Calculated properties

Crystal  Case  Functional  Remark  Result
bare (100) face of TiN  reaction [C5H7O2]* + Ru(EtCp)2 → EtCp* + [C5H7O2]Ru(EtCp)* (Ru(EtCp)2 = bis(ethylcyclopentadienyl)ruthenium) at a full inhibitor layer of acetylacetone (enol) (bound by Hacac → C5H7O2* + ½ H2; 3.4 per nm²), 1.78 nm² cell  optB88-vdW//r2SCAN+rVV10  not checked against measurements; a structure isn't fully relaxed; a surface atom is drawn up, over an unknown barrier; from a constrained structure, not a true saddle; its electronic state is in doubt  apparent activation energy relative to the separated reactants 7.06 eV; activation barrier relative to the adsorbed state 7.84 eV
clean Ru(0001)  reaction Ru(dmbd)(CO)3 → Ru(dmbd)(CO)2* + CO* (Ru(dmbd)(CO)3 = tricarbonyl(2,3-dimethylbutadiene)ruthenium) at a full inhibitor layer of bis(dimethylamino)dimethylsilane (bound by SiMe2(NMe2)2 → SiC6H17N2* + ½ H2; 1.9 per nm²), 1.57 nm² cell  optB88-vdW//r2SCAN+rVV10  not checked against measurements; the inhibitors move aside, over an unknown barrier; the top may be a constrained point on the way into the layer  apparent activation energy relative to the separated reactants 0.60 eV
a-SiO2 with a surface OH coverage of 4.1 per nm²  reaction [CH3O3S]* + Hf(NMe2)4 → NMe2* + [CH3O3S]Hf(NMe2)3 (Hf(NMe2)4 = tetrakis(dimethylamido)hafnium) at a full inhibitor layer of methanesulfonic acid (bound by MeSO3H + OH* → CH3SO3* + H2O; 3.4 per nm²), 1.45 nm² cell  HSE06-D3(BJ)//r2SCAN+rVV10  not checked against measurements; an unconfirmed saddle; one patch of a glass that a learned potential made; the slab has a lower form  apparent activation energy relative to the separated reactants -0.06 eV; activation barrier relative to the adsorbed state 0.82 eV
bare W(110)  reaction Hf(NMe2)4 → C8H23HfN4* + H* (by C-H scission; Hf(NMe2)4 = tetrakis(dimethylamido)hafnium) at a full inhibitor layer of benzaldehyde (bound by benzaldehyde → C7H5O* + ½ H2; 2.0 per nm²), 1.48 nm² cell  r2SCAN+rVV10  not checked against measurements  apparent activation energy relative to the separated reactants -0.43 eV; activation barrier relative to the adsorbed state 0.53 eV; transition-state destabilization by the inhibitor (positive if raised), inhibited minus uninhibited surface at their respective best sites 3.19 eV; energy of the adsorbed products relative to the separated reactants -1.41 eV
amorphous Si3N4 with 4.3 NH2 and 4.3 NH per nm²  reaction N-H* + Ru(EtCp)2 → N-Ru(EtCp)* + EtCpH (Ru(EtCp)2 = bis(ethylcyclopentadienyl)ruthenium) at a full inhibitor layer of 2,2,6,6-tetramethyl-3,5-heptanedione (enol) (bound by Hthd + NH2* → C11H19O2* + NH3; 1.7 per nm²), less one molecule per cell,, 1.16 nm² cell  rev-vdW-DF2//r2SCAN+rVV10  not checked against measurements; its edge-sharing tetrahedra may be unusually reactive; one patch of a glass that a learned potential made; the reference layer relaxed to a lower form; the slab has a lower form  apparent activation energy relative to the separated reactants 1.57 eV; transition-state destabilization by the inhibitor (positive if raised), inhibited minus uninhibited surface at their respective best sites -0.05 eV; energy of the adsorbed products relative to the separated reactants 0.92 eV; reaction energy from the separated reactants to the separated products 2.52 eV
amorphous Al2O3 with 7.2 OH per nm²  reaction O-H* + AlMe2(OiPr) → O-AlMe2* + iPrOH (AlMe2(OiPr) = isopropoxodimethylaluminium) at a full inhibitor layer of acetic acid (bound by AcOH + OH* → C2H3O2* + H2O; 5.4 per nm²), 1.11 nm² cell  ωB97M-V//r2SCAN+rVV10  not checked against measurements; one patch of a glass that a learned potential made; the reference layer relaxed to a lower form; the slab has a lower form  apparent activation energy relative to the separated reactants 0.69 eV; activation barrier relative to the adsorbed state 2.22 eV; transition-state destabilization by the inhibitor (positive if raised), inhibited minus uninhibited surface at their respective best sites 3.02 eV; energy of the adsorbed products relative to the separated reactants 0.19 eV; reaction energy from the separated reactants to the separated products 0.27 eV
a-HfO2 with a surface OH coverage of 6.7 per nm²  reaction O-H* + HfCp(NMe2)3 → O-Hf(C5H5)(NMe2)2* + HNMe2 (HfCp(NMe2)3 = (cyclopentadienyl)tris(dimethylamido)hafnium) at a full inhibitor layer of (dimethylamino)trimethylsilane (bound by SiMe3(NMe2) + H* → SiC3H9* + C2H7N; 2.5 per nm²), less one molecule per cell,, 1.19 nm² cell  r2SCAN+rVV10  not checked against measurements; one patch of a glass that a learned potential made  apparent activation energy relative to the separated reactants -0.50 eV; activation barrier relative to the adsorbed state 0.64 eV; transition-state destabilization by the inhibitor (positive if raised), inhibited minus uninhibited surface at their respective best sites 1.23 eV; energy of the adsorbed products relative to the separated reactants -0.56 eV; reaction energy from the separated reactants to the separated products -0.69 eV
clean Cu(111)  reaction RuO4 → RuO3* + O* at a full inhibitor layer of iodoethane (bound by EtI → C2H5* + I*; 2.7 per nm²), less one molecule per cell,, 1.48 nm² cell  r2SCAN+rVV10  not checked against measurements  apparent activation energy relative to the separated reactants -3.06 eV; activation barrier relative to the adsorbed state 0.68 eV; transition-state destabilization by the inhibitor (positive if raised), inhibited minus uninhibited surface at their respective best sites -0.25 eV; energy of the adsorbed products relative to the separated reactants -3.26 eV
clean Mo(110)  reaction Ru(EtCp)2 → Ru(EtCp)* + EtCp* (Ru(EtCp)2 = bis(ethylcyclopentadienyl)ruthenium) at a full inhibitor layer of butanethiol (bound by BuSH → C4H9S* + ½ H2; 5.9 per nm²), 1.54 nm² cell  r2SCAN+rVV10  not checked against measurements; from a constrained structure, not a true saddle; the inhibitors move aside, over an unknown barrier  apparent activation energy relative to the separated reactants 7.73 eV; activation barrier relative to the adsorbed state 8.25 eV; transition-state destabilization by the inhibitor (positive if raised), inhibited minus uninhibited surface at their respective best sites 10.21 eV
native copper oxide modeled as Cu2O(100) with 5.6 bridging OH nm⁻²  reaction O-[C6H11]* + Hf(NMe2)4 → O-Hf(NMe2)3* + [C6H11]NMe2 (Hf(NMe2)4 = tetrakis(dimethylamido)hafnium) at a full inhibitor layer of 3-hexyne (bound by hexyne + H* → C6H11*; 2.8 per nm²), less one molecule per cell,, 1.43 nm² cell  r2SCAN+rVV10  not checked against measurements; an unconfirmed saddle  apparent activation energy relative to the separated reactants 0.57 eV; activation barrier relative to the adsorbed state 1.41 eV